Computed values

[scalar-relativistic MP2] an isolated pair of neutral Mg and Te atoms, lowest electronic state found, classical scattering by the repulsive part of the potential, by centre-of-mass energy (remark: not checked against measurements; the basis may hold a barely bound electron too tightly): diffusion cross section at 3000 eV = 0.545 Å²
[scalar-relativistic MP2] isolated neutral Ge–As diatomic system, classical trajectories on the repulsive branch of the lowest potential curve found, at the stated c.m. energy (remark: not checked against measurements): diffusion cross section at 100 eV = 3.78 Å², diffusion cross section at 300 eV = 2.38 Å²
[scalar-relativistic r2SCAN] an isolated pair of neutral V and Te atoms, lowest electronic state found, classical scattering by the repulsive part of the potential, by centre-of-mass energy (remark: not checked against measurements): diffusion cross section at 100 eV = 4.67 Å², diffusion cross section at 300 eV = 2.87 Å², diffusion cross section at 1000 eV = 1.47 Å², diffusion cross section at 3000 eV = 0.762 Å²
[scalar-relativistic ωB97M-V] pair of neutral Cl atoms in vacuum, classical trajectories on the repulsive branch of the lowest potential curve found, at the stated c.m. energy (remark: not checked against measurements): diffusion cross section at 100 eV = 3.30 Å², diffusion cross section at 300 eV = 1.92 Å², diffusion cross section at 1000 eV = 0.829 Å², diffusion cross section at 3000 eV = 0.357 Å²
[scalar-relativistic ωB97M-V] isolated neutral Ti–Rb diatomic system, classical trajectories on the repulsive branch of the lowest potential curve found, at the stated c.m. energy (remark: not checked against measurements): diffusion cross section at 100 eV = 4.24 Å², diffusion cross section at 300 eV = 2.52 Å², diffusion cross section at 1000 eV = 1.27 Å², diffusion cross section at 3000 eV = 0.616 Å²
[scalar-relativistic r2SCAN] an isolated pair of neutral Rb and W atoms, lowest electronic state found, classical scattering by the repulsive part of the potential, by centre-of-mass energy (remark: not checked against measurements): diffusion cross section at 100 eV = 5.11 Å², diffusion cross section at 300 eV = 3.25 Å², diffusion cross section at 1000 eV = 1.83 Å², diffusion cross section at 3000 eV = 1.01 Å²
[scalar-relativistic ωB97M-V] isolated neutral Fe–Sn diatomic system, classical trajectories on the repulsive branch of the lowest potential curve found, at the stated c.m. energy (remark: not checked against measurements): diffusion cross section at 100 eV = 4.45 Å², diffusion cross section at 300 eV = 2.76 Å², diffusion cross section at 1000 eV = 1.46 Å², diffusion cross section at 3000 eV = 0.779 Å²
[scalar-relativistic r2SCAN] isolated neutral Mn–Pb diatomic system, classical trajectories on the repulsive branch of the lowest potential curve found, at the stated c.m. energy (remark: not checked against measurements): diffusion cross section at 100 eV = 4.90 Å², diffusion cross section at 300 eV = 3.03 Å², diffusion cross section at 1000 eV = 1.66 Å², diffusion cross section at 3000 eV = 0.907 Å²
[scalar-relativistic CCSD(T)] isolated neutral Si–Tc diatomic system, classical trajectories on the repulsive branch of the lowest potential curve found, at the stated c.m. energy (remark: not checked against measurements): diffusion cross section at 100 eV = 3.69 Å², diffusion cross section at 300 eV = 2.25 Å², diffusion cross section at 1000 eV = 1.11 Å², diffusion cross section at 3000 eV = 0.532 Å²
[scalar-relativistic r2SCAN] an isolated pair of neutral Ag and Sb atoms, lowest electronic state found, classical scattering by the repulsive part of the potential, by centre-of-mass energy (remark: not checked against measurements): diffusion cross section at 100 eV = 5.39 Å², diffusion cross section at 300 eV = 3.54 Å², diffusion cross section at 1000 eV = 1.98 Å², diffusion cross section at 3000 eV = 1.08 Å²
[scalar-relativistic ωB97M-V] isolated neutral Ti–Cu diatomic system, classical trajectories on the repulsive branch of the lowest potential curve found, at the stated c.m. energy (remark: not checked against measurements): diffusion cross section at 100 eV = 3.20 Å², diffusion cross section at 300 eV = 1.93 Å², diffusion cross section at 1000 eV = 1.03 Å², diffusion cross section at 3000 eV = 0.532 Å²
[scalar-relativistic LDA] an isolated pair of neutral H and Mo atoms, lowest electronic state found, classical scattering by the repulsive part of the potential, by centre-of-mass energy (remark: not checked against measurements): diffusion cross section at 100 eV = 1.09 Å², diffusion cross section at 300 eV = 0.511 Å², diffusion cross section at 1000 eV = 0.172 Å², diffusion cross section at 3000 eV = 0.0543 Å²
[scalar-relativistic MP2] isolated neutral Ne–La diatomic system, classical trajectories on the repulsive branch of the lowest potential curve found, at the stated c.m. energy (remark: not checked against measurements; less sure, as one determinant describes the pair poorly): diffusion cross section at 100 eV = 3.52 Å², diffusion cross section at 300 eV = 2.10 Å², diffusion cross section at 1000 eV = 1.07 Å², diffusion cross section at 3000 eV = 0.498 Å²
[scalar-relativistic CCSD(T)] isolated neutral Li–Kr diatomic system, classical trajectories on the repulsive branch of the lowest potential curve found, at the stated c.m. energy (remark: not checked against measurements): diffusion cross section at 100 eV = 2.06 Å², diffusion cross section at 300 eV = 0.991 Å², diffusion cross section at 1000 eV = 0.395 Å², diffusion cross section at 3000 eV = 0.143 Å²
[scalar-relativistic PBE0] isolated neutral O–Ir diatomic system, classical trajectories on the repulsive branch of the lowest potential curve found, at the stated c.m. energy (remark: not checked against measurements): diffusion cross section at 100 eV = 2.75 Å², diffusion cross section at 300 eV = 1.75 Å², diffusion cross section at 1000 eV = 0.942 Å², diffusion cross section at 3000 eV = 0.460 Å²
[scalar-relativistic LDA] an isolated pair of neutral N and Pd atoms, lowest electronic state found, classical scattering by the repulsive part of the potential, by centre-of-mass energy (remark: not checked against measurements): diffusion cross section at 100 eV = 2.43 Å², diffusion cross section at 300 eV = 1.50 Å², diffusion cross section at 1000 eV = 0.769 Å², diffusion cross section at 3000 eV = 0.345 Å²
[scalar-relativistic LDA] isolated neutral Br–Ru diatomic system, classical trajectories on the repulsive branch of the lowest potential curve found, at the stated c.m. energy (remark: not checked against measurements): diffusion cross section at 100 eV = 4.48 Å², diffusion cross section at 300 eV = 2.92 Å², diffusion cross section at 1000 eV = 1.60 Å², diffusion cross section at 3000 eV = 0.841 Å²
[scalar-relativistic ωB97M-V] isolated neutral C–W diatomic system, classical trajectories on the repulsive branch of the lowest potential curve found, at the stated c.m. energy (remark: not checked against measurements): diffusion cross section at 100 eV = 2.57 Å², diffusion cross section at 300 eV = 1.58 Å², diffusion cross section at 1000 eV = 0.788 Å², diffusion cross section at 3000 eV = 0.369 Å²
[scalar-relativistic CCSD(T)] isolated neutral Ca–Nb diatomic system, classical trajectories on the repulsive branch of the lowest potential curve found, at the stated c.m. energy (remark: not checked against measurements; less sure, as one determinant describes the pair poorly): diffusion cross section at 100 eV = 4.09 Å², diffusion cross section at 300 eV = 2.48 Å², diffusion cross section at 1000 eV = 1.30 Å²
[scalar-relativistic CCSD(T)] isolated neutral Si–Nb diatomic system, classical trajectories on the repulsive branch of the lowest potential curve found, at the stated c.m. energy (remark: not checked against measurements): diffusion cross section at 100 eV = 3.80 Å², diffusion cross section at 300 eV = 2.26 Å², diffusion cross section at 1000 eV = 1.09 Å², diffusion cross section at 3000 eV = 0.519 Å²
[scalar-relativistic PBE0] isolated neutral H–Os diatomic system, classical trajectories on the repulsive branch of the lowest potential curve found, at the stated c.m. energy (remark: not checked against measurements): diffusion cross section at 100 eV = 1.18 Å², diffusion cross section at 300 eV = 0.589 Å², diffusion cross section at 1000 eV = 0.229 Å², diffusion cross section at 3000 eV = 0.0847 Å²
[scalar-relativistic r2SCAN] isolated neutral Ag–Ba diatomic system, classical trajectories on the repulsive branch of the lowest potential curve found, at the stated c.m. energy (remark: not checked against measurements): diffusion cross section at 100 eV = 5.40 Å², diffusion cross section at 300 eV = 3.55 Å², diffusion cross section at 1000 eV = 2.05 Å², diffusion cross section at 3000 eV = 1.11 Å²
[scalar-relativistic LDA] isolated neutral Be–Cs diatomic system, classical trajectories on the repulsive branch of the lowest potential curve found, at the stated c.m. energy (remark: not checked against measurements): diffusion cross section at 100 eV = 2.89 Å², diffusion cross section at 300 eV = 1.48 Å², diffusion cross section at 1000 eV = 0.641 Å², diffusion cross section at 3000 eV = 0.260 Å²
[scalar-relativistic MP2] isolated neutral Br–W diatomic system, classical trajectories on the repulsive branch of the lowest potential curve found, at the stated c.m. energy (remark: not checked against measurements): diffusion cross section at 100 eV = 4.89 Å², diffusion cross section at 300 eV = 3.14 Å², diffusion cross section at 1000 eV = 1.76 Å²
[scalar-relativistic LDA] isolated neutral Pd–Os diatomic system, classical trajectories on the repulsive branch of the lowest potential curve found, at the stated c.m. energy (remark: not checked against measurements): diffusion cross section at 100 eV = 4.91 Å², diffusion cross section at 300 eV = 3.33 Å², diffusion cross section at 1000 eV = 2.00 Å², diffusion cross section at 3000 eV = 1.14 Å²
[scalar-relativistic Hartree-Fock] isolated neutral Zn–Cs diatomic system, classical trajectories on the repulsive branch of the lowest potential curve found, at the stated c.m. energy (remark: not checked against measurements): diffusion cross section at 100 eV = 4.76 Å², diffusion cross section at 300 eV = 2.94 Å², diffusion cross section at 1000 eV = 1.64 Å², diffusion cross section at 3000 eV = 0.862 Å²
[scalar-relativistic CCSD(T)] isolated neutral Tl–Pb diatomic system, classical trajectories on the repulsive branch of the lowest potential curve found, at the stated c.m. energy (remark: not checked against measurements): diffusion cross section at 100 eV = 6.34 Å², diffusion cross section at 300 eV = 4.26 Å²
[scalar-relativistic r2SCAN] isolated neutral Ni–Mo diatomic system, classical trajectories on the repulsive branch of the lowest potential curve found, at the stated c.m. energy (remark: not checked against measurements): diffusion cross section at 100 eV = 3.70 Å², diffusion cross section at 300 eV = 2.38 Å², diffusion cross section at 1000 eV = 1.37 Å², diffusion cross section at 3000 eV = 0.737 Å²
[scalar-relativistic r2SCAN] isolated neutral Li–Cr diatomic system, classical trajectories on the repulsive branch of the lowest potential curve found, at the stated c.m. energy (remark: not checked against measurements): diffusion cross section at 100 eV = 1.54 Å², diffusion cross section at 300 eV = 0.742 Å², diffusion cross section at 1000 eV = 0.297 Å², diffusion cross section at 3000 eV = 0.109 Å²
[scalar-relativistic Hartree-Fock] isolated neutral Si–Os diatomic system, classical trajectories on the repulsive branch of the lowest potential curve found, at the stated c.m. energy (remark: not checked against measurements): diffusion cross section at 100 eV = 3.97 Å², diffusion cross section at 300 eV = 2.45 Å², diffusion cross section at 1000 eV = 1.28 Å², diffusion cross section at 3000 eV = 0.650 Å²
[scalar-relativistic PBE0] an isolated pair of neutral Mo and Re atoms, lowest electronic state found, classical scattering by the repulsive part of the potential, by centre-of-mass energy (remark: not checked against measurements): diffusion cross section at 100 eV = 4.67 Å², diffusion cross section at 300 eV = 3.21 Å², diffusion cross section at 1000 eV = 1.93 Å², diffusion cross section at 3000 eV = 1.08 Å²
[scalar-relativistic LDA] pair of neutral Rb atoms in vacuum, classical trajectories on the repulsive branch of the lowest potential curve found, at the stated c.m. energy (remark: not checked against measurements): diffusion cross section at 100 eV = 5.29 Å², diffusion cross section at 300 eV = 3.06 Å², diffusion cross section at 1000 eV = 1.55 Å², diffusion cross section at 3000 eV = 0.811 Å²